First-principles data

| Formula | Space group | Theory | Bulk modulus [GPa] |
|---|---|---|---|
| BiGeTeO6 | P-31c | r2SCAN | 145 |
| CaYIn | No. 156 | r2SCAN | 44 |
| Pr3CBr5 | No. 2 | r2SCAN+rVV10 | 24 |
| ZrTiInN | No. 164 | r2SCAN | 143 |
| WMo3Te2Se2S4 | P3m1 | r2SCAN+rVV10 | 53 |
| Mg2Zn2Ga3 | No. 12 | r2SCAN | 62 |
| Eu2AgSi3 | Fddd | r2SCAN | 67 |
| CaMg11Al | No. 12 | r2SCAN | 39 |
| C16H20NiO10 | No. 2 | r2SCAN+rVV10 | 25 |
| NaMg4V3O12 | No. 122 | r2SCAN | 118 |
| CrMnFe2 | No. 216 | r2SCAN | 118 |
| MgAl | P4/mmm | r2SCAN | 60 |
| Mg8RhZn2 | No. 12 | r2SCAN | 51 |
| Hf5TaRu6 | No. 71 | r2SCAN | 218 |
| BaYCuS3 | P21/m | r2SCAN | 57 |
| Fe2CoSn3 | Cmmm | r2SCAN | 93 |